First-principles data

La2Zn2GeIn (space group Amm2)
functional: TM
electronic density of states near the Fermi level (within about 0.4 eV): 0.631 states/eV per atom

Sr3TiAl2O9 (space group #164), (0001) in-plane biaxial strain of -0.5%
functional: vdW-DF-cx
electronic density of states near the Fermi level (within about 0.4 eV): 0.559 states/eV per atom